Computed values

We ran r²SCAN+U+rVV10 on KPbCo2Cl8 (R-3) and found that its net magnetic moment is 0.56 μB per atom.

When rhombohedral CsNbF6 (R-3, No. 148) is calculated with r²SCAN, the mean electron effective mass is 36.00 electron masses.

We ran r²SCAN on triclinic Au4GaSb (P-1, No. 2) and found that its permittivity at 633 nm (ε1) is -23 and its permittivity at 633 nm (ε2) is 23.

We ran r²SCAN on hexagonal Ce2In (P63/mmc, No. 194) and found that its volume is 30.4 Å³ per atom.

When K2LaSmSe4 (P2/m) is calculated with r²SCAN+rVV10, the hole mass (along a) is 0.67 m_e, the hole mass (along b) is 0.71 m_e and the hole mass (normal to the ab plane) is 2.9 m_e.

When orthorhombic PbZn2(BO3)2 (Pccn, No. 56) is calculated with r²SCAN shifted to the HSE06 gap, the refractive index at 589 nm (along a) is 1.81, the refractive index at 589 nm (along b) is 1.76 and the refractive index at 589 nm (along c) is 1.80.

When orthorhombic Ti3Pd2Cu (Cmmm, No. 65) is calculated with r²SCAN, the electrons per atom (filled shells, Ti 3d) is 2.9, the band centre from the Fermi level (filled shells, Ti 3d) is -1.72 eV, the electrons per atom (filled shells, Pd 4d) is 9.2, the band centre from the Fermi level (filled shells, Pd 4d) is -3.92 eV, the electrons per atom (filled shells, Cu 3d) is 9.7 and the band centre from the Fermi level (filled shells, Cu 3d) is -3.29 eV.

When orthorhombic Rb2AgAlAs2 (Ibam, No. 72) is calculated with HSE, the computed band gap is 1.38 eV.